First-principles data

| Crystal | System | Method | Remark | Result |
|---|---|---|---|---|
| amorphous In-Ga-Zn oxide (In:Ga:Zn = 5:1:6) | Zn atom (bonded to 3 O; to 4 O without the defect; 1.74 Å from the defect) at an O vacancy (charge 0; the missing O was bonded to 2 In and 2 Zn; nearest metals Zn at 1.7 Å, In at 1.8 Å, In at 2.0 Å, Zn at 2.4 Å and Zn at 3.1 Å) | HSE06 on r2SCAN geometries | such values missed their lab check; a learned potential made the glass; the sign means little, as η is near 1 | ⁶⁷Zn quadrupolar coupling constant C_Q -9.7 MHz |
| aqueous-phase Si–O bond scission in the SiO2 cluster model Si(OSiH3)(OH)2-OSiH3 by HF in the presence of acetic acid | microsolvated by 3 additional H2O, c(preassociated etchant) = 1 mol/L, associative path | ωB97M-V/SMD//B3LYP-D4 | this method missed its lab check | ΔG‡ at 25 °C (maximum rise in G from the reactants or any prior minimum) 54.3 kJ/mol; log10(k_Eyring/s⁻¹) per bond at 25 °C with 1 mol/L pre-associated etchant 3.3 |